Compound  System  Method  Remark  lg(p_gas/bar) at 25 °C  lg(p_gas/bar) at 100 °C  lg(p_gas/bar) at 400 °C
single O atom inserted into amorphous W39Si23N38  mean of cells, lowest-energy site at occupancy 0.5, equilibrated with ideal spin-triplet O2 gas  r2SCAN  not checked against measurements; a most stable site has a host atom moved to another place, and a lower one may have been missed; a site's energy may be too low, if the glass itself settled; a cell of the glass isn't fully settled; a learned potential made the glass  -120.7  -94.5  -48.1
single F atom inserted into amorphous Ti42Si8N50  average over simulation cells, lowest-energy site half occupied, in equilibrium with F2 treated as an ideal gas  r2SCAN  not checked against measurements; a most stable site has a host atom moved to another place, and a lower one may have been missed; a learned potential made the glass  -157.8  -124.4  -65.3